First-principles data

When rhombohedral ZrTiNSe (R3m, no. 160) (fixed ZrTiCSe cell) is calculated with PBEsol, the resistivity times mean free path, ρλ (in the basal plane) is 12.03 10⁻¹⁶ Ω m² and the resistivity times mean free path, ρλ (along c) is 12.03 10⁻¹⁶ Ω m².